Simulation summary

reaction Al(CH3CH(CH2)CH3)3* → Al(CH3CH(CH2)CH3)2* + CH3CH(CH2)CH3* on Al/Ni-terminated NiAl(110) precovered with 1.2 iPr-dad per nm², 1.64 nm² cell, iPr-dad: 1,4-diisopropyl-1,4-diazabutadiene
functional: rev-vdW-DF2
remark: this method missed its lab check on clean surfaces' barriers
activation energy (E_a) relative to the adsorbed reactant state: 0.27 eV

the reaction (CH3)2NNH2* → N(CH3)2* + NH2* on Rh(111) precovered with 2.5 Me-amd per nm², 1.57 nm² cell, Me-amd: N,N'-dimethylacetamidinate
functional: rev-vdW-DF2
remark: this method missed its lab check on clean surfaces' barriers
activation energy (E_a) relative to the adsorbed reactant state: 0.37 eV

dissociation of adsorbed SiH₂Cl₂ into adsorbed SiH₂Cl and adsorbed Cl on the Si-terminated (111) surface of CoSi₂ precovered with 4.0 cyclopentadienyl (Cp) per nm², 1.49 nm² surface supercell
functional: RPBE//rev-vdW-DF2
remark: the layer has a lower arrangement that the search missed; the barrier may be too low, as DFT didn't follow the whole path; the reactant is unbound in this method, so this means little
activation energy (E_a) relative to the adsorbed reactant state: 2.27 eV

dissociation of adsorbed CO₂ into CO* and O* on the Ni/Si-terminated (111) surface of NiSi at a CO precoverage of 8.6 nm⁻², 1.16 nm² surface supercell
functional: RPBE//rev-vdW-DF2
remark: the layer rearranges into a higher form than its reference, and a lower one may exist; the reactant is unbound in this method, so this means little
activation energy (E_a) relative to the adsorbed reactant state: 0.45 eV

reaction Hf(CH3O)(MeCp)2(NH)* → Hf(CH3O)(MeCp)2* + NH* on Hf/N-terminated HfN(100)
functional: RPBE//rev-vdW-DF2
activation energy (E_a) relative to the adsorbed reactant state: 1.45 eV

reaction Al(N(CH3)2)(acac)* → Al(N(CH3)2)* + acac* on Al/Cu-terminated θ-CuAl2(101), acac: acetylacetonate
functional: optB88-vdW//rev-vdW-DF2
remark: the same calculation in rev-vdW-DF2 missed its lab check; DFT didn't follow the whole path
activation energy (E_a) relative to the adsorbed reactant state: 1.49 eV

N₂O* → NO* + N* on Ru(0001) precovered with 2.9 CH₂CHCH₂/nm², 1.02 nm² surface supercell
functional: RPBE//rev-vdW-DF2
activation energy (E_a) relative to the adsorbed reactant state: 0.09 eV
activation barrier for the back reaction starting from separately adsorbed products: 2.03 eV
energy of the activated complex relative to the reactant in the gas phase: -0.17 eV

reaction COH* → OH* + C* on Al/Cu-terminated η2-CuAl(001) (axes b < c < a)
functional: r2SCAN+rVV10//rev-vdW-DF2
remark: the same calculation in rev-vdW-DF2 missed its lab check
activation energy (E_a) relative to the adsorbed reactant state: 0.11 eV